According to DFT-PBEsol, Fe substituting for Co in KCo2In9 (P6/mmm) (1 in 4) has a unit-cell parameter a of 8.731 Å, a unit-cell edge length c of 4.189 Å, an average nearest-neighbor distance at the 9-coordinate dopant site of 2.713 Å and a relative change in mean atomic volume of 0.399 %.
At the DFT-PBEsol level, Zr4CN3 (Pm-3m) shows a unit-cell parameter a of 4.584 Å.
At the DFT-PBE level, Si2CGe (P3m1) shows a unit-cell parameter a of 3.487 Å and a unit-cell edge length c of 11.86 Å.
At the r2SCAN+D3(BJ) level, W4S7Te (No. 156) shows a unit-cell parameter a of 3.210 Å and a unit-cell edge length c of 25.25 Å.
According to DFT-PBE, zinc replacing gallium in AuGaTe2 (No. 156) (11.1% Zn doping) has a unit-cell parameter a of 4.493 Å, a unit-cell edge length c of 7.262 Å, an average nearest-neighbor distance at the 4-coordinate dopant site of 2.759 Å and a relative change in mean atomic volume of -0.805 %.
Measurements on K2PtBr6 (Fm-3m) find a = 10.293 Å (K2PtCl6 type) and a density of 4.66 g/cm³. According to DFT-PBE, vacancy-ordered double perovskite potassium hexabromoplatinate(IV) (No. 225) has a unit-cell parameter a of 10.54 Å, a crystal density of 4.273 g/cc, an average distance from each atom to its closest neighbor of 2.774 Å and a minimum interatomic distance of 2.502 Å.
At the DFT-PBEsol level, indium replacing magnesium in magnesium oxide (MgO) (substituted fraction x = 1/16) shows a unit-cell parameter a of 4.274 Å, an average nearest-neighbor distance at the 6-coordinate dopant site of 2.253 Å and a relative change in mean atomic volume of 4.652 %.
According to DFT-PBEsol, yttrium replacing titanium (site 1 of 2) in Ti2Ni2AlSb (No. 160) (substituted fraction x = 1/8) has a unit-cell parameter a of 4.096 Å, a unit-cell edge length c of 20.40 Å, an average nearest-neighbor distance at the 10-coordinate dopant site of 2.828 Å and a relative change in mean atomic volume of 3.170 %.
At the DFT-PBE level, iron (Fe) (No. 139) shows a unit-cell parameter a of 2.416 Å and a unit-cell edge length c of 3.683 Å.
According to DFT (r2SCAN), ZrVC2 (No. 166) has a unit-cell parameter a of 3.141 Å and a unit-cell edge length c of 15.32 Å.
According to DFT-PBE, InGaPSb (No. 160) has a unit-cell parameter a of 4.286 Å, a unit-cell edge length c of 21.42 Å, a crystal density of 4.929 g/cc, an average distance from each atom to its closest neighbor of 2.594 Å and a minimum interatomic distance of 2.557 Å.
Experimentally, AgBr (Fm-3m) has a = 5.774 Å (fcc) and a density of 6.47 g/cm³ (single crystal, 293 K). At the DFT-PBE level, B1 silver bromide shows a unit-cell parameter a of 5.839 Å, a crystal density of 6.267 g/cc, an average distance from each atom to its closest neighbor of 2.919 Å and an average nearest-neighbor distance around Br (CN = 6) of 2.919 Å.